Computed values

With PBE, we obtain for a 2D sheet of aluminum nitride a conduction-band effective mass of 0.50 mₑ. Calculations on BaHg2Si2Se7 [Pc] with PBEsol yield a conduction-band effective mass of 0.26 mₑ. Calculations on CsRbGe2Br6 [Pm] with r²SCAN+D3(BJ) yield a conduction-band effective mass of 0.63 mₑ. Calculations on the potassium tantalum niobium oxide K3TaNb2O9 [Cm] (under biaxial strain of +1% in the (100) plane) with PBE yield a conduction-band effective mass of 0.63 mₑ. Calculations on lead metaniobate [R3] (biaxially strained by +1.5% in the (0001) plane, cell otherwise fixed) with GLLB-SC (remark: doubtful) yield a conduction-band effective mass of 4.59 mₑ. With PBE, we obtain for In6P4SbAs [Cm] (remark: doubtful: the gap is so narrow that the bands may be inverted) a conduction-band effective mass of 0.03 mₑ. Calculations on spinel CdAl2S4 [Fd-3m] with PBEsol yield a conduction-band effective mass of 0.34 mₑ. With PBEsol, we obtain for SrC2N2S2 [C2/c] (remark: doubtful) a conduction-band effective mass of 1.59 mₑ. With LAK, we obtain for Pb4SnSeTe4 [Imm2] (remark: doubtful) a conduction-band effective mass of 0.24 mₑ. Calculations on rutile nickel(II) fluoride with mBJ yield a conduction-band effective mass of 2.86 mₑ. Calculations on Sn2Ge2Se3Te [Pm] with rev-vdW-DF2 yield a conduction-band effective mass of 0.33 mₑ. Calculations on Ga2Al2SiO8 [C2/m] (+0.8% biaxial strain in the (001) plane) with PBE yield a conduction-band effective mass of 0.36 mₑ. Calculations on cubic perovskite rubidium germanium bromide with PBEsol (remark: doubtful: the gap is so narrow that the bands may be inverted) yield a conduction-band effective mass of 0.05 mₑ. Calculations on cadmium hexafluorozirconate [R-3m] with PBEsol yield a conduction-band effective mass of 0.53 mₑ. With r2SCAN, we obtain for InGa2BN4 [P3m1] a conduction-band effective mass of 0.20 mₑ. With PBE, we obtain for the calcium aluminum vanadium oxide Ca2AlVO6 [Fm-3m] (P = 6 GPa) (remark: doubtful) a conduction-band effective mass of 1.14 mₑ.